NbVRu [Cm, monoclinic] by mBEEF (remark: doubtful: it includes the strain energy of another functional's geometry) → enthalpy of mixing ΔH_mix from the I4/mmm end members V₂Ru and Nb₂Ru 33.25 meV/atom